Calculated properties

compound & symmetry & case & observed & method & result \\
\hline
C12ClF5Pb2Sn & No. 1 & NSP calculation & - & r2SCAN+rVV10 & V/N 13.4 Å^3/atom \\
Ba2NbO6Sc & No. 166 & - & - & r2SCAN meta-GGA & V/N 14.1 Å^3/atom \\
clinopyroxene CaMnO6Si2 & - & - & density = 3.4 g/cm³ (johannsenite) & r2SCAN+U+rVV10 & density ρ 3.59 g/cm3; signed distance to the hull of all other phases (positive above) -14 meV per atom \\
YCo3ZnB & P6/mmm & - & - & r2SCAN meta-GGA & density ρ 7.45 g/cm3; signed distance to the hull of all other phases (positive above) 48 meV per atom; atomisation energy per atom 4.61 eV/atom; N(E_F) 0.60 per eV per atom \\
Ni8Os8Si7Ta6 & No. 225 & - & - & r2SCAN meta-GGA & formation enthalpy -0.48 eV/atom \\
LaNaSe2 & No. 166 & - & - & r2SCAN meta-GGA & formation enthalpy -2.02 eV/atom \\
GaMnSc & No. 189 & - & - & r2SCAN meta-GGA & formation enthalpy -0.49 eV/atom \\
F6LiRb2Y & No. 225 & - & - & HSE06 hybrid DFT & calculated E_g 9.35 eV \\
O8PbSr2V2 & No. 160 & - & - & HSE06 hybrid DFT & calculated E_g (direct) 4.93 eV \\
Ag2B2HfO6 & No. 12 & - & - & r2SCAN+rVV10 & V/N 11.7 Å^3/atom \\
F6Li2RbY & No. 26 & - & - & r2SCAN meta-GGA & density ρ 3.75 g/cm3; atomisation energy per atom 4.95 eV/atom \\
CISc2 & No. 194 & - & - & r2SCAN meta-GGA & magnetic moment per atom 0.00 μ_B/atom \\
ordered Sn0.5Ge0.5S & No. 26 & - & - & r2SCAN meta-GGA & calculated E_g (direct) 1.60 eV \\
As2GaK2Na & No. 72 & - & - & r2SCAN+rVV10 & bulk elastic modulus 26 GPa \\
Co2Mg4O8Si & No. 139 & - & - & r2SCAN+U & formation enthalpy -2.58 eV/atom \\
NaGaH4 (sodium tetrahydrogallate) & No. 63 & - & - & r2SCAN meta-GGA & shear modulus of elasticity 8.7 GPa; tensile modulus 22 GPa \\